crystal, case, theory, remark, result
pristine (100) surface of TiN, "reaction [C4H9S]* + Zr(NMe2)4 → NMe2* + [C4H9S]Zr(NMe2)3 (Zr(NMe2)4 = tetrakis(dimethylamido)zirconium) at a full inhibitor layer of butanethiol (bound by BuSH → C4H9S* + ½ H2; 5.6 per nm²), less one molecule per cell,, A = 1.78 nm² per cell", optB88-vdW//r²SCAN+rVV10, not checked against measurements; other bonds change too; the reference layer relaxed to a lower form, "reaction energy before product desorption, relative to the separated reactants 1.19 eV; reaction energy between isolated reactants and isolated products 1.39 eV"
adsorbed HCl on a bare β-Si3N4 (10-10) surface, "coverage 0.76 per nm², reacted: split into Cl (on Si) and H (on N), 1 Cl-H bond opened", HSE06-D3//r²SCAN+rVV10, not checked against measurements; other products may be lower, reactive adsorption energy relative to the gas-phase molecule (negative = exothermic) -4.28 eV